Computed values

When Ti2NiPtGe2 in P-4m2 (temperature: 300) is calculated with Boltzmann equation in PET-MAD, on a structure that the potential relaxed and DFT didn't, the mean lattice thermal conductivity at 300 K by the Boltzmann equation in a learned potential is 11.95 W/(m K), the lattice thermal conductivity in its best direction at 300 K by the Boltzmann equation in a learned potential is 12.74 W/(m K), the lattice thermal conductivity in its worst direction at 300 K by the Boltzmann equation in a learned potential is 10.37 W/(m K), the ratio of the best direction's lattice thermal conductivity to the worst's at 300 K by the Boltzmann equation in a learned potential is 1.23, the mean lattice thermal conductivity with one isotope of each element at 300 K by the Boltzmann equation in a learned potential is 12.45 W/(m K) and the mean width of the phonons, as a share of their frequency, at 300 K by the Boltzmann equation in a learned potential is 0.54 %.

When LiBiS2 in Pnma is calculated with DFT-r2SCAN (remark: without LO-TO splitting), the top optical phonon is 426 cm⁻¹.

When lead metaniobate in P-31c is calculated with DFT-HSE06, the calculated band gap is 3.71 eV.

We ran DFT-r2SCAN on ScZr2N3 in Immm and found that its volume is 11.8 Å³ per atom.

We ran a learned potential, on a structure that the potential relaxed and DFT didn't on Ca3AuH3 in Cmcm and found that its volume by a learned potential, on a structure that it relaxed and DFT didn't is 18.11 Å³ per atom, its formation energy by a learned potential, on a structure that it relaxed and DFT didn't is -0.397 eV per atom and its energy above rivals by a learned potential, on a structure that it relaxed and DFT didn't is 238 meV per atom.

When Cu6TiWTe8 in F-43m is calculated with DFT-HSE06, the volume is 26.9 Å³ per atom.

We ran r2SCAN+rVV10 on Bi2Hg3O6 in R-3c and found that its energy of formation is -0.74 eV per atom.

We ran DFT-HSE06 on OsTeSe in P213 (no spin) and found that its energy of formation is -0.28 eV per atom.

When BaCaCdSb2 in Cmc21 is calculated with r2SCAN+rVV10, the density is 5.23 g/cm³ and the cohesive energy is 3.25 eV/atom.

When GeSiTe3 in R-3 is calculated with DFT-HSE06, the calculated band gap is 1.69 eV.

We ran DFT-r2SCAN on FeTi4W2Si4N13 in P21/m and found that its shear modulus is 88 GPa and its Young's modulus is 213 GPa.

When TmAgGeTe3 in P3m1 is calculated with r2SCAN+rVV10, the shear modulus is 16 GPa and the Young's modulus is 44 GPa.

We ran at 0 K, r2SCAN on InAlSe3S2 in Cc and found that its largest clamped Pockels coefficient r is 27.39 pm/V, its largest clamped n³r is 645.8 pm/V and its largest clamped n³r over the permittivity along the field is 38.32 pm/V.

We ran r2SCAN+rVV10 on the (311) surface of CsRbKSb in F-43m (remark: may be polar) and found that its surface energy is 0.38 J/m².

When the (0001) surface of SrBi2O6 in P-31m is calculated with r2SCAN+rVV10, the surface energy is 0.87 J/m².

When CaV2O4 in P2/c is calculated with harmonic phonons (r2SCAN+U, with PBEsol+U's Born charges), the lowest optical phonon at Γ (negative if imaginary) by r2SCAN+U is 64 cm⁻¹, the highest phonon at Γ without the LO shift by r2SCAN+U is 664 cm⁻¹, the lowest phonon among the waves that double the cell (negative if imaginary) by r2SCAN+U is 42 cm⁻¹, the most imaginary phonon (negative, or 0 if there is none) by r2SCAN+U is 0 cm⁻¹, the top of the phonon spectrum by r2SCAN+U is 669 cm⁻¹ and the mean phonon frequency by r2SCAN+U is 366 cm⁻¹.